Crystal	Case	Functional	Remark	Result
intermediate in the aqueous cleavage of the Si-O bond of Si(OH)3-OSiH3 (a cluster model of SiO2) by water (helped by ethylenediamine)	3 further explicit waters, etchant at 1 mol/L, associative path; at this point: adduct	B3LYP-D4/C-PCM	-	Si-O distance (bond to the leaving group) 1.809 Å
wurtzite AlN containing 8.33 at.% yttrium relative to total cations	zero stress, single Al44Y4N48 SQS, homogeneous polarization switching via the nonpolar h-BN-like phase	HSE06 on r2SCAN+rVV10 geometries	not checked against measurements	switching barrier 212.7 meV per formula unit